Computed values

Within harmonic transition-state theory on optB88-vdW//rev-vdW-DF2, the reaction Ru(Me-amd)2(CO)2* → Ru(CH3NC(CH3)NCH2)(Me-amd)(CO)2* + H* on Ru(0001) precovered with 5.0 O per nm² (1.59 nm² cell, Me-amd: N,N'-dimethylacetamidinate) (remark: the same calculation in rev-vdW-DF2 missed its lab check on clean surfaces' barriers; may be too fast, as any rise to the separated fragments isn't counted) is found to have a base-10 logarithm of the forward reaction rate constant in s⁻¹ at 200 °C of 5.4, a base-10 logarithm of the forward reaction rate constant in s⁻¹ at 300 °C of 6.8, a base-10 logarithm of the forward reaction rate constant in s⁻¹ at 400 °C of 7.7 and a log10 of the reactive sticking probability at 300 °C, assuming no blocking by the layer of 0.0.

the conversion of adsorbed NH₃ and adsorbed oxygen into adsorbed NH₂ and adsorbed OH on Mo(111) was studied in harmonic transition-state theory on optB88-vdW//rev-vdW-DF2 (remark: the same calculation in rev-vdW-DF2 missed its lab check on barriers), where its lg(k_f/s⁻¹) at 200 °C, site-normalised, unit coverages equals 10.5, its lg(k_f/s⁻¹) at 300 °C, site-normalised, unit coverages equals 10.8, its lg(k_f/s⁻¹) at 400 °C, site-normalised, unit coverages equals 10.9 and its common logarithm of the rate constant of the back reaction in s⁻¹ per site, at 300 °C and unit coverages equals 10.2.

Within harmonic transition-state theory on optB88-vdW//rev-vdW-DF2, cyclo[CCHCHCHCHCH]* → cyclo[CCCHCHCHCH]* + H* on Ir(211) (remark: the same calculation in rev-vdW-DF2 missed its lab check on barriers) is found to have a base-10 logarithm of the forward reaction rate constant in s⁻¹ at 200 °C of 3.6, a base-10 logarithm of the forward reaction rate constant in s⁻¹ at 300 °C of 5.2, a base-10 logarithm of the forward reaction rate constant in s⁻¹ at 400 °C of 6.4 and a common logarithm of the rate constant of the back reaction in s⁻¹ per site, at 300 °C and unit coverages of 4.0.

Within harmonic transition-state theory on r2SCAN+rVV10//rev-vdW-DF2, the reaction CH3CH2CH2C* → CH3CH2CHC* + H* on Si-terminated hexagonal MoSi2(10-11) (remark: the same calculation in rev-vdW-DF2 missed its lab check on barriers) is found to have a base-10 logarithm of the forward reaction rate constant in s⁻¹ at 200 °C of 11.0, a base-10 logarithm of the forward reaction rate constant in s⁻¹ at 300 °C of 11.3, a base-10 logarithm of the forward reaction rate constant in s⁻¹ at 400 °C of 11.6 and a common logarithm of the rate constant of the back reaction in s⁻¹ per site, at 300 °C and unit coverages of 8.2.

Within harmonic transition-state theory on RPBE//rev-vdW-DF2, the elementary step Rh(CH₂CHCH₂)₂* + * → Rh(CH₂CHCH₂)(CH₂CHCH)* + H* on Rh(211) is found to have a base-10 logarithm of the forward reaction rate constant in s⁻¹ at 200 °C of 8.6, a base-10 logarithm of the forward reaction rate constant in s⁻¹ at 300 °C of 9.4, a base-10 logarithm of the forward reaction rate constant in s⁻¹ at 400 °C of 10.1 and a common logarithm of the rate constant of the back reaction in s⁻¹ per site, at 300 °C and unit coverages of 6.9.